First-principles data

Pd3Sb (I4/mmm) was studied in r²SCAN, where its average volume of palladium atoms by Bader partitioning equals 15.9 Å^3 and its average volume of antimony atoms by Bader partitioning equals 17.4 Å^3. ErCoC2 (Amm2) was studied in r²SCAN, where its average volume of erbium atoms by Bader partitioning equals 13.4 Å^3, its average volume of cobalt atoms by Bader partitioning equals 12.1 Å^3 and its average volume of carbon atoms by Bader partitioning equals 10.4 Å^3.